DFT results

When AsFCl2 (Cm) (at 4 GPa) is calculated with rev-vdW-DF2, the hole conductivity effective mass (directional harmonic mean) is 1.239 m_e.

We ran DFT (PBEsol) on Au₂Ba₃P₄ (C2/m) and found that its lowest ω_opt(Γ) (< 0 if imaginary) is 51.24 cm-1.

When Cd₆S₅Te (R3) (uniaxial strain ∥ [1-100]: -0.5%) is calculated with DFT (PBEsol), the hole conductivity effective mass (directional harmonic mean) is 0.305 m_e, the strain energy is 0.131 meV atom⁻¹ and the uniaxial stress (+ tensile, − compressive) is -0.234 GPa.

We ran PET-OMAD-S (machine-learned potential) on MgTiIrGa (F-43m) (remark: without LO-TO splitting) and found that its highest-frequency Γ mode without LO–TO splitting is 332 cm-1.

We ran DFT-LDA on stannic fluoride (C2/c) and found that its hole conductivity effective mass (directional harmonic mean) is 1.334 m_e.

When RhV₇ (I4/mmm) (ε_biax = -2% in the (001) plane) is calculated with DFT (PBEsol) (remark: doubtful: the average over energy may be far from the value at the Fermi level itself, and can even change the other way), the density of states N(E) averaged over approximately E_F ± 0.2 eV is 0.828 states/eV per atom.

When Zr5TaSiC3 (P3m1) (on the lattice of Ti5TaSiC3) is calculated with r2SCAN meta-GGA, the average nearest-neighbour interatomic distance is 2.238 Å and the average distance from the Zr site to the atoms in its nearest-neighbour shell is 2.468 Å.

When Al₄GaCo₅ (P4/mmm) is calculated with PBEsol+DMFT, the calculated energy band gap is 0.00 eV.

We ran MVS on ZrHf₄S₆Se₄ (P3m1) (at 0.5 GPa) and found that its hole conductivity effective mass (directional harmonic mean) is 0.366 m_e.

When NiAg₂GeSe₄ (I-4) (treated as non-magnetic) is calculated with DFT-LDA, the density of states N(E) averaged over approximately E_F ± 0.4 eV is 0.621 states/eV per atom.

We ran r2SCAN+rVV10 on ZnPd₂CoSc₄ (R-3m) and found that its calculated energy band gap is 0.00 eV.

We ran r2SCAN meta-GGA on AlInCoRh (F-43m) and found that its ν_VRH is 0.356, its longitudinal wave velocity of the polycrystalline aggregate is 5.386 km s⁻¹, its polycrystalline transverse sound velocity is 2.546 km s⁻¹ and its θ_D from the mean sound velocity is 352.7 K.